Calculated properties

| crystal | symmetry | functional | result |
|---|---|---|---|
| trigonal LiSrUBr₆ | P3̄1c | HSE06 | max abs(m) in U atomic spheres 2.79 μB |
| Fr3CoO3 | P21/m | r2SCAN+U+rVV10 shifted to the HSE06 gap | RI (long-wavelength limit) 1.88; high-frequency dielectric constant 3.55; 589 nm refractive index 1.94; double refraction at long wavelengths 0.151; 589 nm birefringence 0.186; Abbe number 20 |
| orthorhombic BiFeO₄ | Cmmm | r2SCAN+U | pressure coefficient of the band gap dE_g/dP 24.3 meV/GPa; theoretical volume deformation potential of the band gap aV -4.21 eV; theoretical slope of the minimum direct gap vs. ln(V/V0) -4.21 eV; logarithmic volume derivative of the magnetic moment 0.01; bulk modulus 173 GPa |
| monoclinic Au₂O₂(SO₄) | Pc | r2SCAN shifted to the HSE06 gap | theoretical excess of the optical onset over the energy gap 0.11 eV; direct-transition absorption onset at α = 10 × 10⁴ cm⁻¹ 3.98 eV; direct absorption coefficient at 589 nm 0.00 per μm; ideal PCE at 0.5 μm absorber thickness (direct transitions only) 7.9 % |
| rhombohedral Na₂MgSnBr₆ | R3 | r2SCAN+rVV10 | electron band mass 0.97 m0 |
| cubic Rb₂NaHoF₆ | Fm3̄m | r2SCAN | shear elastic modulus 23.5 GPa; Young's modulus of elasticity 59.4 GPa; Poisson ratio (ν) 0.26; mass per unit volume 4.60 g cm⁻³; bulk modulus 41.7 GPa; universal anisotropic index 0.27 |
| triclinic Mn₄(P₄O₁₃)(PO₄)(P₂O₇) | P1̄ | r2SCAN+U | formation energy -2.3 eV per atom |
| double perovskite Sr₂CaReO₆ | - | r2SCAN | mass per unit volume 6.01 g cm⁻³ |
| orthorhombic Sb₂Te | Cmcm | r2SCAN+rVV10 | shear elastic modulus 12.8 GPa; Young's modulus of elasticity 35.6 GPa; Poisson ratio (ν) 0.39; mass per unit volume 6.79 g cm⁻³; bulk modulus 56.1 GPa; universal anisotropic index 3.6 |
| tetragonal BaCuTe₂Se₄ | I4̄2m | r2SCAN+rVV10 | unscreened plasma frequency 3.86 eV; r.m.s. Fermi speed 6.15 ×10⁵ m/s; resistivity–mean free path product (ρλ) 21.5 ×10⁻¹⁶ Ω m²; smallest intraband plasma frequency 1.34 eV; plasma frequency along the direction where it is highest 4.63 eV; resistivity–mean free path product along the best axis 15.2 ×10⁻¹⁶ Ω m² |
| CaPt2AlGe | P4/nmm | r2SCAN | mean atomic volume 18 Å3/atom |
| tetragonal LaNiZn₂Ga | P4/mmm | r2SCAN | lanthanum 5d density of states at the Fermi energy per eV per lanthanum atom 0.41; lanthanum 4f density of states at the Fermi energy per eV per lanthanum atom 0.046; nickel 3d density of states at the Fermi energy per eV per nickel atom 0.31; zinc 3d density of states at the Fermi energy per eV per zinc atom 0.003; gallium 4s density of states at the Fermi energy per eV per gallium atom 0.004; gallium 4p density of states at the Fermi energy per eV per gallium atom 0.32 |
| monoclinic MnGa₂I₂Cl₆ | C2/m | r2SCAN+U+rVV10 | electron effective mass m* along a direction tilted 17° from the reciprocal axis a* 0.36 m0; electron effective mass at 17° from the c axis 0.89 m0; me*[010] 0.98 m0 |
| cubic Co₄B₆O₁₃ | I4̄3m | r2SCAN+U | electron band mass 6.80 m0 |
| Zr2Fe5B4 | Fmmm | r2SCAN | spontaneous magnetization 0.40 T; spin polarization ratio at the Fermi level 3 % |
| hexagonal Sc₃CuIn₃Si₂ | P6̄2m | r2SCAN | nearest-neighbour Cu–In distance 2.67 Å; nearest-neighbour In–Si distance 2.69 Å; nearest-neighbour Sc–Cu distance 2.86 Å |
| Co4PdGa5 | P4/mmm | r2SCAN | unscreened plasma frequency 4.46 eV; r.m.s. Fermi speed 5.31 ×10⁵ m/s; resistivity–mean free path product (ρλ) 13.9 ×10⁻¹⁶ Ω m²; smallest intraband plasma frequency 2.38 eV; plasma frequency along the direction where it is highest 5.19 eV; resistivity–mean free path product along the best axis 10.1 ×10⁻¹⁶ Ω m² |
| orthorhombic WCo₂B₄ | Immm | r2SCAN | average atomic basin volume of tungsten from Bader analysis 11.1 Å3; average atomic basin volume of cobalt from Bader analysis 9.0 Å3; average atomic basin volume of boron from Bader analysis 6.9 Å3 |
| orthorhombic Ca₃Pd₄Zn₄ | Immm | r2SCAN | hyperbolic bandwidth 0.00 eV; interband ε2 averaged over 800–2500 nm 37 |
| MgTi2Pt4Zn | R-3m | r2SCAN | formation energy -0.9 eV per atom |
| Na2GeSe3 | P21/c | r2SCAN + SOC | energy separation of the spin-split valence bands 0.00 meV; valence-band linear Rashba/Dresselhaus spin-splitting coefficient 0.00 eV Å; spin-splitting energy ΔE (CB) 0.00 meV; spin-splitting parameter α of the conduction band 0.00 eV Å |
| orthorhombic Ti₆Sn₅ | - | r2SCAN | average atomic basin volume of titanium from Bader analysis 13.2 Å3; average atomic basin volume of tin from Bader analysis 27.2 Å3 |
| tetragonal NaOsO₄ | I4₁/a | r2SCAN | energy offset ΔE to the next same-spin valence band 2.81 eV |
| orthorhombic NaClO₄ | Pnma | HSE06 | theoretical direct band gap 7.69 eV; theoretical band gap including spin-orbit coupling 7.69 eV |